Calculated properties

[transition-state theory on optB88-vdW//r2SCAN+rVV10] bare Ru(0001), reaction RuO4 → RuO3* + O* at a full inhibitor layer of 3-hexyne (bound by hexyne → C6H9* + ½ H2; 3.2 per nm²), 1.57 nm² cell, gas at 10 Pa (remark: not checked against measurements; from a constrained structure, not a true saddle; its electronic state is in doubt; the adsorbed precursor is ionized, so this holds only at about one per cell; the top may be a constrained point on the way into the layer; with estimated vibrations): Arrhenius activation energy for reaction from the adsorbed state (250 °C) = 0.20 eV
[ωB97M-V//r2SCAN+rVV10] aminated m-HfO2(001) slab carrying bridge-bonded NH2 (3.8 nm⁻²) and bridge-bonded OH (3.8 nm⁻²), reaction O-H* + MoO2Cl2 → O-MoO2Cl* + HCl at a full inhibitor layer of aniline (bound by aniline + NH2* → C6H6N* + NH3; 3.8 per nm²), less one molecule per cell,, 1.06 nm² cell (remark: not checked against measurements; the slab has a lower form): reaction energy from the separated reactants to the separated products = -1.05 eV
[optB88-vdW//r2SCAN+rVV10] bare copper(111), H2 adsorbed on a full inhibitor layer of thiophene (bound by thiophene → C4H3S* + ½ H2; 4.7 per nm²), 1.48 nm² cell (remark: r2SCAN+rVV10 missed its lab check on layers' densities and losses): energy of molecular adsorption, with negative values meaning bound = -0.07 eV
[ωB97M-V//r2SCAN+rVV10] dried amorphous SiO2, with strained, exposed Si and 1.4 free OH per nm², H2 adsorbed on a full inhibitor layer of aniline (bound by aniline → C6H6N* + H*; 1.4 per nm²), 1.45 nm² cell (remark: r2SCAN+rVV10 missed its lab check on layers' densities and losses; one patch of a glass that a learned potential made; the slab has a lower form): energy of molecular adsorption, with negative values meaning bound = -0.08 eV
[r2SCAN+rVV10] bare TiN(100), tricarbonyl(trimethylenemethane)ruthenium adsorbed on a full inhibitor layer of butylsilane (bound by SiH3(nBu) → SiC4H11* + ½ H2; 5.6 per nm²), 1.78 nm² cell (remark: not checked against measurements; its electronic state is in doubt): energy of molecular adsorption, with negative values meaning bound = -0.30 eV
[transition-state theory on rev-vdW-DF2//r2SCAN+rVV10] bare tungsten(110), AlCl3 adsorbed on a full inhibitor layer of aniline (bound by aniline → C6H6N* + ½ H2; 2.7 per nm²), 1.48 nm² cell (remark: not checked against measurements; with estimated vibrations): Ea(molecular desorption, 250 °C) in the Arrhenius rate law = 1.49 eV, log10 of the rate coefficient for molecular desorption in s⁻¹ at 150 °C = -1.1, log10 of the rate coefficient for molecular desorption in s⁻¹ at 250 °C = 2.3, log10 of the rate coefficient for molecular desorption in s⁻¹ at 350 °C = 4.6